1. triclinic BeVAsO6 [P1]: r2SCAN mass density 2.58 g/cc, ΔE vs. competing phases 79 meV atom⁻¹, E_coh per atom 5.20 eV per atom
2. rhombohedral KRhTe2 [R-3m]: r2SCAN ΔHf -0.73 eV per atom
3. Bi2BrCl5 [P21/m]: PBE mass density 3.33 g/cc, ΔE vs. competing phases 39 meV atom⁻¹, E_coh per atom 2.65 eV per atom
4. hexagonal LaCo2Zn3 [P6/mmm]: PBE maximum atomic magnetic moment μ_max 0.81 Bohr magnetons, volume magnetization μ0M 0.00 T, absolute spin polarisation at the Fermi level 0.0 %, energy advantage of parallel spin alignment over the best alternative arrangement -12 meV per magnetic atom
5. tetragonal Pb2FeOsO6 [I4mm]: PBE magnetization M 0.20 μB per atom
6. hexagonal Ni3Bi [P63/mmc]: r2SCAN cell volume per atom 13.8 Å³ per atom
7. LaRuRhAs2 [I-4m2]: r2SCAN bulk modulus B0 112 GPa
8. tetragonal BaPd2P [P4/nmm]: r2SCAN ΔHf -0.90 eV per atom
9. tetragonal Fe7PtN [I-4m2]: r2SCAN ΔHf -0.10 eV per atom
10. rhombohedral NaVO2 [R-3m]: r2SCAN+rVV10 mass density 4.32 g/cc, E_coh per atom 5.38 eV per atom
11. tetragonal Tl3CdF5 [P4/nmm]: HSE06 theoretical min. direct gap 4.02 eV
12. cubic GaMo4S8 [F-43m]: r2SCAN theoretical E_gap 0.33 eV